Simulation summary

NEt3 adsorbed on hydroxylated monoclinic HfO2(-111), with 2.3 terminal OH and 2.3 bridging OH per nm², coverage 0.76 per nm², intact / r2SCAN+rVV10 / deformation energy of the surface: 0.32 eV / ΔE_def of the adsorbate: 0.34 eV / ΔE_int of the deformed adsorbate and slab: -1.82 eV / nonlocal vdW term of the adsorption energy: -0.59 eV